Computed values

am-Ga2O3, Ga atom (bonded to 6 O; 3.92 Å from the defect) at interstitial H (charge -1; as a hydroxyl; nearest metals Ga at 2.4 Å, Ga at 2.5 Å, Ga at 2.6 Å, Ga at 2.6 Å and Ga at 2.9 Å); r2SCAN (remark: such values missed their lab check; a learned potential made the glass; metals trap two of the electrons; includes a lasting rearrangement of the glass); NQCC C_Q for Ga-71 -25.3 MHz; quadrupolar asymmetry 0.49
a-In–Ga–Zn–O with cation ratio In:Ga:Zn = 2:3:1, Ga atom (neighbours O at 1.78, 1.81 and 1.90 Å; H at 1.67 Å; nearest metal Ga at 3.09 Å; 1.67 Å from the defect) at an O vacancy holding one H (charge +1; as H on metal; the missing O was bonded to 2 In and 1 Ga; nearest metals Ga at 1.9 Å, In at 1.9 Å, In at 2.5 Å, Ga at 2.9 Å and Zn at 3.0 Å); HSE06 on r2SCAN geometries (remark: such values missed their lab check; a learned potential made the glass; the sign means little, as η is near 1); NQCC C_Q for Ga-71 -26.9 MHz; quadrupolar asymmetry 0.92
amorphous gallium-zinc oxide (1:1 Ga:Zn), Ga atom (bonded to 4 O; 2.61 Å from the defect) at interstitial H (charge -1; as H on metal; nearest metals Zn at 1.7 Å, Zn at 1.7 Å, Ga at 2.6 Å, Ga at 3.0 Å and Zn at 3.4 Å); r2SCAN (remark: such values missed their lab check; a learned potential made the glass; the structure isn't a minimum in HSE06; usually not the lowest form at this charge); NQCC C_Q for Ga-71 9.6 MHz; quadrupolar asymmetry 0.55
amorphous gallium-zinc oxide (5:1 Ga:Zn), Ga atom (bonded to 4 O; 3.79 Å from the defect) at interstitial H (charge +1; as a hydroxyl; nearest metals Ga at 2.4 Å, Ga at 2.5 Å, Ga at 2.9 Å, Ga at 3.1 Å and Zn at 3.3 Å); HSE06 on r2SCAN geometries (remark: such values missed their lab check; a learned potential made the glass); NQCC C_Q for Ga-71 32.7 MHz